First-principles data

When W substituting for Mo (site 1 of 4) in NbMo7 in P4/mmm (1 in 28) is calculated with DFT (PBEsol), the substitution energy is -0.03 eV. When Au replacing Ag (AuAg) (site 1 of 2) in Ag2BeSiTe4 in I-4 (1/16 substitution) is calculated with r2SCAN+D3(BJ)-ATM+SOC (remark: doubtful: it includes the strain energy of another functional's geometry), the substitution energy is 0.33 eV. When Mg replacing In (MgIn) in InAu6 in P4/mmm (1/4 substitution) is calculated with DFT-LDA (remark: doubtful: it includes the strain energy of another functional's geometry), the substitution energy is -1.14 eV. We ran vdW-DF2 on Y substituting for Ca (next to 10 Ag and 8 Zn) in Ca2Ag5Zn5 in Pmmm (1 in 4) (remark: doubtful: it includes the strain energy of another functional's geometry) and found that its substitution energy is 0.41 eV. We ran PET-OMat-S (machine-learned potential) on Mg replacing Pt (MgPt) in Cr3Si-type PtNb3 (1/8 substitution) and found that its substitution energy is 2.86 eV. We ran DFT-LDA on Zn on the B site in CuBS2 in No. 122 (1 in 10) (remark: doubtful: it includes the strain energy of another functional's geometry) and found that its substitution energy is 0.13 eV. When Y replacing Pt (YPt) in MoPt2-type Pt2W (1/18 substitution) is calculated with r2SCAN meta-GGA, the substitution energy is 1.84 eV. When Ru replacing Ir (RuIr) in ZnIr2Zr in Fm-3m (1/16 substitution) is calculated with HSE06 hybrid DFT, the substitution energy is 0.29 eV.